Calculated properties

compound; system; method; remark; energy change of reaction from isolated reactants to adsorbed products [eV]; overall energy change of reaction from isolated reactants to isolated products [eV]; desorption energy of the gaseous by-product [eV]
AlN(0001) fully covered by NH₂ and NH₃ in a 3:1 ratio, one per top Al site; "reaction N-H* + Hf(MeCp)2Me(OMe) → N-Hf(MeCp)2Me* + MeOH (with that N pulled off the surface, so that the unit has no bond to the surface; Hf(MeCp)2Me(OMe) = methoxo(methyl)bis(methylcyclopentadienyl)hafnium), surface cell area 1.00 nm²"; r2SCAN+rVV10; "not checked against measurements; a product has no bond to the surface, and might desorb; the polar slab has an unscreened field"; 1.23; 1.76; 0.53